DFT results

We ran r²SCAN on the W impurity in the Σ = 7 (0001) twist grain boundary of hcp ruthenium (dopant on Ru site, 2.26 dopant atoms/nm²) and found that its shortest tungsten-ruthenium distance is 2.64 Å, its Bader charge q_B of the W impurity is 0.85 e and its extra boundary-normal displacement of the grains compared with the clean boundary (positive = expansion) is 0.03 Å.